Au2UTe6 (space group P4/nmm) | r2SCAN+rVV10 | density 9.18 g/cm³ | energy above competing phases 117 meV/atom | cohesive energy 3.47 eV/atom | states at Fermi level 0.54 per eV per atom
Mo3O5 (space group C2/m) | r2SCAN+U | net moment 0.00 μB/atom
MnTh2N4 (space group I4/mmm), (103) slab | PBEsol | work function 4.14 eV
MgSn2Sb2 (space group C2), spin polarisation off | r2SCAN+rVV10 | density 4.88 g/cm³ | cohesive energy 3.01 eV/atom